Simulation summary

Task: estimate the optB88-vdW//rev-vdW-DF2 result for the elementary step Nb(CH<sub>3</sub>)<sub>3</sub>Cl<sub>2</sub>* → Nb(CH<sub>3</sub>)<sub>3</sub>Cl* + Cl* on the Si termination of NbSi<sub>2</sub>(10-12) at 9.8 nm⁻² H precoverage (lateral cell area: 1.53 nm²) (remark: the same calculation in rev-vdW-DF2 missed its lab check on clean surfaces' barriers; the saddle has no imaginary mode on a rigid slab; the surface itself rearranges; the layer rearranges into a higher form than its reference, and a lower one may exist).
Answer: energy of the transition state relative to the gas-phase reactant -0.48 eV and energy of the transition state less that on the clean surface, both relative to the gas 0.82 eV

Task: estimate the PBE0-D3(BJ) on r2SCAN+rVV10 geometries result for the reaction Ga-O + NH3 → Ga-NH2 + H-O of one molecule with one Ga-O bond in InGaZnO<sub>4</sub> (amorphous) (reaction at Ga in 4-fold O coordination, cleaving a representative 1.84 Å bond to O that is linked to 2 Ga and 1 Zn at 115° and 122° to the cleaved bond) (remark: not checked against measurements; a learned potential made the glass; other bonds change too; the search is unsure in glasses with a metal; includes a lasting rearrangement of the glass).
Answer: energy of the molecule beside the bond before it reacts (relative to the free gas and the empty glass) 0.86 eV